Simulation summary

- low-density amorphous InGaZnO4 (4.75 g/cm³), Ga atom (bonded to 4 O at 1.81 to 1.90 Å) (the higher in coupling of 2 such), defect-free, quenched sample 1: r²SCAN with semicore states (remark: such values missed their lab check; a learned potential made the glass; the sign means little, as η is near 1) quadrupole coupling C_Q of ⁷¹Ga 19.3 MHz
- amorphous oxide of In and Ga in the atomic ratio 3:1, Ga atom (bonded to 5 O; 3.22 Å from the defect) at an O vacancy (charge 0; the missing O was bonded to 1 In and 2 Ga; nearest metals Ga at 2.0 Å, In at 2.0 Å, Ga at 2.7 Å, Ga at 3.2 Å and In at 3.5 Å): r²SCAN (remark: such values missed their lab check; a learned potential made the glass) quadrupole coupling C_Q of ⁷¹Ga 11.5 MHz, field-gradient asymmetry η 0.73